According to DFT (r2SCAN), tetragonal Li4Cu2GaGe (space group P-4m2) has a nearest-neighbour bond length d(Cu–Ge) of 2.55 Å, a nearest-neighbour bond length d(Li–Cu) of 2.55 Å, a first-neighbor distance r(Li–Li) of 2.56 Å and a nearest-neighbour bond length d(Li–Ga) of 2.58 Å.

At the DFT (r2SCAN) level, MgAgAu (space group Cmcm) shows a first-neighbor distance r(Ag–Ag) of 2.84 Å and a nearest-neighbour bond length d(Mg–Au) of 2.84 Å.